Computed values

low-density amorphous structure of InGaZnO₄ at 5.53 grams per cubic centimetre, In atom (bonded to 5 O at 2.09 to 2.29 Å), defect-free, quenched sample 1; HSE06 on r2SCAN geometries (remark: such values missed their lab check, which had only other elements; a learned potential made the glass; the sign means little, as η is near 1); nuclear quadrupole interaction constant C_Q(¹¹⁵In) -276 MHz
monoclinic HfO₂, substitutional Ta on the Hf site, charge -1, spin 1, about C1 symmetry, nucleus: O with 3 Hf at 2.12 to 2.24 Å and 1 Ta at 2.21 Å, 2.21 Å from the atom with the most spin; HSE; principal component of A(¹⁷O) with the smallest absolute value 1.99 MHz; principal component of A(¹⁷O) with the second-largest magnitude -4.35 MHz; ¹⁷O principal hyperfine coupling constant (largest in magnitude) 5.21 MHz; core-polarization contribution to the ¹⁷O isotropic hyperfine coupling constant 1.05 MHz
dried amorphous SiO₂ with 1.4 × 10¹⁴ free OH/cm² and strained, exposed surface Si, reaction Mo(CO)6 → Mo(CO)5* + CO, 1.45 nm² cell; r2SCAN+rVV10 (remark: one patch of a glass that a learned potential made; the slab has a lower form); dTS(Mo–O) of the bond formed in the reaction 2.90 Å; dTS(Mo–C) of the bond cleaved in the reaction 2.96 Å; minimum possible magnitude of the transition state's imaginary frequency 102 cm⁻¹; zero-point energy difference between the transition state and the separated reactants -0.02 eV
otherwise bare Si(001)-2×1 surface with rebonded SB-type steps, reaction SiH2Cl* → SiH2* + Cl* (decomposition of an adsorbed fragment; the group's Cl moves to a surface Si atom that is three or more bonds from its site, and its Si atom bonds to a surface Si atom that is bonded to its site) at two neighbouring rebonded atoms at a step's foot (Si-SiH2Cl and Si-Cl), 4.73 nm² cell; rev-vdW-DF2//r2SCAN+rVV10 (remark: not checked against measurements; a bare dimer is flat rather than buckled in some state; its electronic state is in doubt; the steps were kept buckled, though a level form with spins is lower in some methods); reaction energy ΔE -0.31 eV; energy of reaction to the product, lowest-energy site found -0.19 eV
breakdown of Ru(CO)₄* into Ru(CO)₃* and CO* on an Ru(0001) surface carrying a preadsorbed O layer of 7.9 atoms per nm², 1.02 nm² cell; optB88-vdW//rev-vdW-DF2 (remark: the same calculation in rev-vdW-DF2 missed its lab check on clean surfaces' barriers); activation barrier relative to the adsorbed reactant 0.15 eV; reverse barrier referenced to the products adsorbed separately 0.32 eV; Ea,app (from the gas-phase reactant) -2.48 eV